When Zn at the coincidence interface between Ru(0001) and bilayer graphene (one solute atom per 0.82 nm², matched at 13:16 surface cells, rotated by 13.9°, graphene strained by -1% and -1%) is calculated with r2SCAN+rVV10 (remark: not checked against measurements; an idealized interface, with no sites tried inside the graphene), the ΔE$_{seg}$^s, bulk Ru substitutional site → Ru fracture surface (negative if segregation is favored) is -1.41 eV.

We ran r2SCAN on hcp Ru (10$\bar{1}$2)[1$\bar{2}$10] symmetric tilt grain boundary containing Sb (one solute atom per 0.69 nm²) (remark: not checked against measurements) and found that its E(solute at its most stable site on either fracture surface) − E(solute on a substitutional site in bulk Ru) is -3.56 eV.

When Ni-segregated Ru(0001)/TaN(0001) coincidence interface, with TaN in the WC prototype and Ta-terminated (one solute atom per 1.01 nm², matched at 16:13 surface cells, rotated by 13.9°, TaN strained by 2.2% and 2.2%) is calculated with r2SCAN (remark: not checked against measurements; an idealized interface, with no sites tried inside the TaN; the host has moments that may be an artifact; the conductor would break within itself first), the ΔE$_{seg}$^s, bulk Ru substitutional site → Ru fracture surface (negative if segregation is favored) is -0.41 eV.

When S at the coincidence interface of Ru(0001) with TiN(001) (one solute atom per 1.01 nm², matched at 16:11 surface cells, rotated by 4.3°, TiN strained by 3.1% and -0.2%) is calculated with r2SCAN (remark: not checked against measurements; an idealized interface, with no sites tried inside the TiN), the surface segregation energy E$_{seg}$^surf relative to substitution in bulk Ru, solute on the TiN fracture surface (negative if bound) is -2.87 eV.